With GFN1-xTB (tight binding), we obtain for a sheet of MoWS4 a lowest optical phonon frequency at Γ (imaginary shown as negative) of 116.3 1/cm.

Calculations on rhombohedral ordered Si$_{0.5}$Ge$_{0.5}$ [R-3m] (+2% isotropic strain within the (0001) plane) with SevenNet-l3i5 (machine-learned potential) yield a lowest optical phonon frequency at Γ (imaginary shown as negative) of 107.0 1/cm.

With PBE+rVV10L, we obtain for rock-salt PbSe [Fm-3m] (-2% isotropic strain within the (001) plane) a lowest optical phonon frequency at Γ (imaginary shown as negative) of 38.15 1/cm.

With DFT (PBEsol), we obtain for rutile SnO2 [P42/mnm] (+2% uniaxial strain along [001]) a lowest optical phonon frequency at Γ (imaginary shown as negative) of 108.3 1/cm.